DFT results

Task: estimate the ωB97M-V//r2SCAN+rVV10 result for the reaction Mg* + 2 F* + 2 NH3(g) → Mg vacancy + MgF2(NH3)2(g) at a top Mg atom (originally bonded to 5 F) on (110) MgF2 (simulation cell with a 1.58 nm² cross-section parallel to the surface) (remark: not checked against measurements).
Answer: overall reaction energy per removed atom 3.75 eV

Task: estimate the ωB97M-V//r2SCAN+rVV10 result for the reaction Al* + 3 F* + 2 Zn(C2H5)2(g) → Al vacancy + AlF(C2H5)2(g) + 2 ZnF(C2H5)(g) at a top Al atom (originally bonded to 5 F) on α-AlF3(01-12) at the pentacoordinated surface site (simulation cell with a 1.92 nm² cross-section parallel to the surface) (remark: r2SCAN+rVV10 missed its lab check on which materials etch).
Answer: overall reaction energy per removed atom 6.82 eV

Task: estimate the ωB97M-V//r2SCAN+rVV10 result for the reaction Hf* + 4 F* + 4 Ga(NMe2)3(g) → Hf vacancy + Hf(NMe2)4(g) + 4 GaF(NMe2)2(g) at a top Hf atom (originally bonded to 6 F) on (100) HfF4 (simulation cell with a 1.52 nm² cross-section parallel to the surface) (remark: r2SCAN+rVV10 missed its lab check on which materials etch).
Answer: overall reaction energy per removed atom 5.61 eV

Task: estimate the RPBE//r2SCAN+rVV10 result for the reaction Al* + 3 F* + 3 SiCl4(g) → Al vacancy + AlCl3(g) + 3 SiFCl3(g) at a top Al atom (originally bonded to 3 F and 3 O) on (0001) surface of fluorinated α-Al2O3, 10.2 F atoms/nm² (after surface restructuring, in a cell of 1.37 nm²) (remark: r2SCAN+rVV10 missed its lab check on which materials etch; the starting site has a lower form; the surface has many rebuilt forms, and lower ones may exist).
Answer: overall reaction energy per removed atom 2.08 eV

Task: estimate the rev-vdW-DF2//r2SCAN+rVV10 result for the reaction La* + 3 F* + 3 H(Me2amd)(g) → La vacancy + La(Me2amd)3(g) + 3 HF(g) (Me2amd = N,N'-dimethylacetamidinate) at a top La atom (originally bonded to 9 F) on LaF3(0001) (1.33 nm² cell) (remark: r2SCAN+rVV10 missed its lab check on which materials etch).
Answer: overall reaction energy per removed atom 7.16 eV

Q: What does ωB97M-V//r2SCAN+rVV10 give for the reaction Hf* + 4 Cl* + 2 Hacac(g) → Hf vacancy + HfCl2(acac)2(g) + 2 HCl(g) at a top Hf atom (originally bonded to 4 O and 3 Cl) on chlorinated monoclinic HfO2(-111), with 9.2 Cl per nm² (1.31 nm² cell) (remark: r2SCAN+rVV10 missed its lab check on which materials etch; includes the strain of a crowded layer; may include a rearrangement of the surface)?
A: The overall reaction energy per removed atom is 0.59 eV.

Task: estimate the RPBE//r2SCAN+rVV10 result for the etch reaction ZnF2(s) + CO(g) → ZnF2(CO)(g) of bulk crystalline ZnF2 (space group P42/mnm) (remark: only r2SCAN+rVV10 has a lab check's verdict).
Answer: overall reaction energy per removed atom 1.19 eV

Q: What does rev-vdW-DF2//r2SCAN+rVV10 give for the reaction Cu* + 2 Cl* + 2 HBr(g) → Cu vacancy + CuBr2(g) + 2 HCl(g) at a top Cu atom (originally bonded to 4 Cl) on (001) CuCl2 (simulation cell with a 1.67 nm² cross-section parallel to the surface) (remark: r2SCAN+rVV10 missed its lab check on which materials etch; a lower magnetic state may exist; its electronic state is in doubt)?
A: The overall reaction energy per removed atom is 2.34 eV.